Simulation summary

brucite Mg(OH)2 in P-3m1 by HSE06 → calculated lowest direct bandgap 6.45 eV
Fe28Ga5Te8 in P4/m by a learned potential, on slabs that it relaxed and DFT didn't → Wulff-averaged surface energy from slabs optimized by a machine learning interatomic potential without DFT relaxation 0.84 J/m², area fraction of the dominant facet family in the Wulff shape (MLIP-relaxed slabs, no DFT relaxation) 64 %, flatness of the Wulff construction from slabs optimized with a machine-learned interatomic potential and not with DFT 1, equilibrium crystal shape (ECS) elongation from MLFF-relaxed slabs without DFT relaxation 1.52, Wulff shape sphericity (MLIP-relaxed slabs, no DFT relaxation) 0.87
Co2GaGe in P21, (1 0 0) face by RPBE (remark: on (100), next to Co) → activation barrier Ea for H2(ads) dissociation calculated with the RPBE functional 0.28 eV, H2 dissociation TS energy (RPBE) -0.17 eV, RPBE dissociative adsorption energy of H2 (adjacent fragments) -0.19 eV
Y2BiO in P4/nmm, (0 0 1) face by r2SCAN → surface formation energy 0.65 J/m²